DFT results

With r2SCAN+rVV10, we obtain for a shorted capacitor of polar (Pca21) Hf0.5Zr0.5O2 (001) on Ti-ended TiN(111) and under Nb-ended NbN(111) (8 cation planes thick, ordered alloy, rock-salt TiN and rock-salt NbN strained to fit the film, abrupt single-domain model, polarization counted from cubic fluorite, polarized toward the top interface, at the interface that the polarization points toward) (remark: not checked against measurements; an electrode reconstructed; the film reconstructed here) a surface density of contacts between the film's O and the electrode's Nb of 18.9 per nm², a shortest distance from a film oxygen atom to an electrode niobium atom of 2.12 Å, a mean contact distance between the film's oxygen and the electrode's niobium atoms of 2.22 Å, a surface density of contacts between the film's Zr and the electrode's N of 1.3 per nm², a shortest distance from a film zirconium atom to an electrode nitrogen atom of 2.14 Å and a mean contact distance between the film's zirconium and the electrode's nitrogen atoms of 2.14 Å.